First-principles data

| Compound | Theory | Remark | Rate constant k_hop(25 °C) per path, easiest direction [s⁻¹] | Rate constant k_hop(100 °C) per path, easiest direction [s⁻¹] | Rate constant k_hop(250 °C) per path, easiest direction [s⁻¹] | Rate constant k_hop(400 °C) per path, easiest direction [s⁻¹] |
|---|---|---|---|---|---|---|
| single Mo atom adsorbed on a pseudomorphic Au bilayer on Ru(0001) | transition-state theory on RPBE | not checked against measurements; the added element's arrangement is assumed; the prefactor is assumed, and may be tenfold off | 0.92 | 440 | 530000 | 2.9e+07 |
| single Ru adatom on Cu(111) with Bi in a quarter of its top layer | transition-state theory on PBEsol with r2SCAN+rVV10's prefactor | not checked against measurements; the adatom is metastable, as it's lower once it enters or rearranges the surface; functionals disagree on its spin; the added element's arrangement is assumed | 38 | 5700 | 1.7e+06 | 4.1e+07 |